Simulation summary

formula; space group; functional; result; lab value
monoclinic GaAlO₃; C2/m; r2SCAN meta-GGA; "high-frequency dielectric constant 3.34; frequency of the lowest Γ-point optical mode 121 cm^-1; top of the phonon spectrum at Γ with the LO–TO correction applied 851 cm^-1"; -
Cs₄MgGe₃Cl₁₂; R3m; r2SCAN meta-GGA; high-frequency dielectric constant 3.72; -
Pb₂CdO₂Cl₂; C2/m; r2SCAN meta-GGA; high-frequency dielectric constant 4.51; -
CdZnGeSe₄; I4̄; r2SCAN meta-GGA; high-frequency dielectric constant 7.09; -
LuYCl₃; C2/m; r2SCAN meta-GGA; high-frequency dielectric constant 6.44; -
K2(ClF4)(HF2); C2/m; HSE06 hybrid DFT; "high-frequency dielectric constant 2.02; frequency of the lowest Γ-point optical mode 51 cm^-1; top of the phonon spectrum at Γ with the LO–TO correction applied 1618 cm^-1"; -
ordered In₀.₅Ga₀.₅S; P1̄; r2SCAN meta-GGA; high-frequency dielectric constant 7.41; -
WO₃ (tungsten(VI) oxide); P2₁2₁2₁; r2SCAN meta-GGA; "high-frequency dielectric constant 4.41; lowest optic-mode frequency ω_opt,min 36 cm^-1; top of the phonon spectrum at Γ with the LO–TO correction applied 1005 cm^-1; greatest of the three principal refractive indices 2.10; maximum principal-axis Born charge Z* for W 12.47 e"; WO3 (P21/c): electronic permittivity 5 (300 K)
high-temperature monoclinic bismuth phosphate; -; r2SCAN meta-GGA; high-frequency dielectric constant 3.84; -
ThNF (thorium nitride fluoride); P3̄m1; r2SCAN meta-GGA; high-frequency dielectric constant 4.74; -
KNa2B3O6; P21/c; r2SCAN meta-GGA; "high-frequency dielectric constant 2.34; lowest optic-mode frequency ω_opt,min 49 cm^-1; top of the phonon spectrum at Γ with the LO–TO correction applied 1573 cm^-1; polar coupling factor 1/ε(∞) − 1/ε(0) 0.286"; -
RhVO₄ (rhodium vanadate); I4₁md; r2SCAN meta-GGA; high-frequency dielectric constant 15.76; -
AlRhO₃; P6₃/mmc; r2SCAN meta-GGA; "high-frequency dielectric constant 5.58; frequency of the lowest Γ-point optical mode 98 cm^-1; top of the phonon spectrum at Γ with the LO–TO correction applied 785 cm^-1; mean polar phonon frequency 461 cm^-1"; -
LiTl₄F₅; I4/m; r2SCAN meta-GGA; "high-frequency dielectric constant 4.14; lowest optic-mode frequency ω_opt,min 39 cm^-1; top of the phonon spectrum at Γ with the LO–TO correction applied 464 cm^-1"; -
LaPS; Pnma; r2SCAN meta-GGA; high-frequency dielectric constant 9.32; -
KSbS₂; C2/c; r2SCAN meta-GGA; high-frequency dielectric constant 5.32; -
scheelite-type sodium pertechnetate; -; r2SCAN meta-GGA; "high-frequency dielectric constant 3.05; lowest optic-mode frequency ω_opt,min 100 cm^-1; top of the phonon spectrum at Γ with the LO–TO correction applied 966 cm^-1; vibrational frequency of sodium moving in phase with its own copies 142 cm^-1"; -
NaSnP; P3m1; r2SCAN meta-GGA; high-frequency dielectric constant 9.02; -
NbO₂(CNO); C2; r2SCAN meta-GGA; high-frequency dielectric constant 4.15; -
KLi2BO3; Amm2; DFT (PBEsol); "high-frequency dielectric constant 2.26; frequency of the lowest Γ-point optical mode 66 cm^-1; top of the phonon spectrum at Γ with the LO–TO correction applied 1333 cm^-1; polar coupling factor 1/ε(∞) − 1/ε(0) 0.253"; -
NbO₂(ClO₂); Pc; r2SCAN meta-GGA; high-frequency dielectric constant 4.45; -
RbSO4F; P-1; r2SCAN meta-GGA; high-frequency dielectric constant 2.35; -
Sc₃AsO₆; P3̄; r2SCAN meta-GGA; high-frequency dielectric constant 4.09; -
KSrNbO₄; P4/nmm; r2SCAN meta-GGA; "high-frequency dielectric constant 4.01; frequency of the lowest Γ-point optical mode 44 cm^-1; top of the phonon spectrum at Γ with the LO–TO correction applied 815 cm^-1; frequency of the softest polar mode 64 cm^-1"; -